With LDA, we obtain for WMoO6 (P4mm) (-1.6% biaxial strain in the (001) plane) (remark: doubtful: the gap is so narrow that the bands may be crossed or inverted) a calculated Eg^dir of 0.126 eV.